First-principles data

[r2SCAN] MgIr₂In [Fm3̄m, #225]: bulk resistivity at room temperature = 3 uOhm cm
[PBEsol] SrAu₂Al [R3̄m, #166]: bulk resistivity at room temperature = 12 uOhm cm
[PBEsol] LaY4Cu [P4/mmm]: bulk resistivity at room temperature = 94 uOhm cm
[r2SCAN] Sr2Si3Al [P-6m2]: bulk resistivity at room temperature = 47 uOhm cm
[r2SCAN] Ti₄Ga₃ [P6/mmm, #191]: bulk resistivity at room temperature = 17 uOhm cm
[PBEsol] Ta3MoSnP3 [Amm2], on the lattice of Ta3MoAsP3: bulk resistivity at room temperature = 72 uOhm cm
[PBEsol] Hf₂W₃CN₄ [P3m1, #156]: bulk resistivity at room temperature = 43 uOhm cm
[r2SCAN] Ti₂AlN [R3m, #160]: bulk resistivity at room temperature = 18 uOhm cm; vs measured: Ti2AlN (P63/mmc): resistivity = 25 μΩ cm (ceramic)